1. InAl2PAs2 in Cm: GGA-PBEsol (remark: without LO-TO splitting) highest-frequency Γ mode without LO–TO splitting 412 cm-1
2. TaW2Ti in Imm2: GGA-PBEsol (remark: without LO-TO splitting) highest-frequency Γ mode without LO–TO splitting 265 cm-1